With DD-PBE0 on HSE06 geometries, we obtain for Mo$_{Ga}$ in β-Ga$_2$O$_3$ (charge 0, spin 3/2, on the Ga site with 6 O at a mean 2.00 Å, about Cs symmetry, nucleus: Ga with 4 O at 1.82 to 1.86 Å, 3.37 Å from the atom with the most spin, mean of 2 alike) a nuclear quadrupole coupling constant (NQCC) of gallium-69 of 14.4 MHz and a spin density integrated over the atom's Voronoi cell of 0.005 electrons.
With PBEsol on HSE06 geometries, we obtain for Be$_{Ga}$-Mn$_{Ga}$ in GaN (charge -1, spin 2, about Cs symmetry, nucleus: Ga with 4 N at 1.93 to 1.95 Å, 3.19 Å from the atom with the most spin, mean of 2 alike) a nuclear quadrupole coupling constant (NQCC) of gallium-69 of -5.28 MHz and a spin density integrated over the atom's Voronoi cell of 0.014 electrons.
With r2SCAN on HSE06 geometries, we obtain for Ga$_{Si}$ in 3C-SiC [No. 216] (3C polytype, charge 0, spin 1/2, about C3v symmetry, nucleus: Ga with 4 C at 1.98 to 2.11 Å, part of the defect, 2.11 Å from the atom with the most spin) a nuclear quadrupole coupling constant (NQCC) of gallium-69 of 38.4 MHz and a spin density integrated over the atom's Voronoi cell of 0.028 electrons.